CuSe2Sr in Cmcm, no. 63, using the SrCuS2 cell parameters by r2SCAN → calculated energy gap 0.0 eV
As2KPb2Rb in P3m1, no. 156 by HSE06 → calculated energy gap 0.6 eV
Al6NiPtRh4 in P4/mmm, no. 123 by LDA → calculated energy gap 0.0 eV
Al3Hf3PdRh2 in P-62m, no. 189, -3% biaxial strain parallel to (0001) by LAK → calculated energy gap 0.0 eV
AgCu4Pt3 in Pmm2, no. 25, -3% [010] uniaxial strain by rVV10 → calculated energy gap 0.0 eV
CoNiPtSi3 in Pmm2, no. 25, -1% biaxial strain parallel to (100) by r2SCAN → calculated energy gap 0.0 eV
FeOSe in P2_1/c, no. 14 by PBEsol → calculated energy gap 0.3 eV
NbO2 in I41/amd by HISS → calculated energy gap 0.0 eV [expt.: NbO2 (I41/a): band gap 0.88 eV]
ZrNbSn2Se8 in Pm by rev-vdW-DF2 → calculated energy gap 0.0 eV
Sr3Bi2Se6 in R-3m by r2SCAN+D3(BJ) → calculated energy gap 1.0 eV
Pd3Se4 in Fd-3m, no. 227, using the Mn3Se4 cell parameters by HSE12s → calculated energy gap 0.0 eV
GeIn2Zr5 in I4/mmm, no. 139 by TM → calculated energy gap 0.0 eV